When the (113) surface of monoclinic BiTeS3 [P21/m] is calculated with r2SCAN+rVV10 (remark: perhaps lowered by a distortion), the surface energy per unit area is 0.09 J/m². When the (211) surface of tetragonal Mg2Pt [I4/mcm] is calculated with r²SCAN, the surface energy per unit area is 1.23 J/m². We ran r²SCAN on the (10-10) surface of hexagonal TmGaO3 [P63cm] and found that its surface energy per unit area is 1.25 J/m². We ran r²SCAN on the (102) surface of Sn2GeSi [I-42d] and found that its surface energy per unit area is 0.95 J/m². When the (101) surface of Ca3GdTe4 [Pmmm] is calculated with r²SCAN, the surface energy per unit area is 0.49 J/m². When the (111) surface of tetragonal RuAl3 [P42/mnm] is calculated with r²SCAN, the surface energy per unit area is 1.70 J/m². We ran r²SCAN on the (012) surface of monoclinic Nb2NiAs [P21/m] (spin polarization neglected) and found that its surface energy per unit area is 1.81 J/m². We ran r²SCAN on the (310) surface of Fe2NiB [I-4] and found that its surface energy per unit area is 2.59 J/m².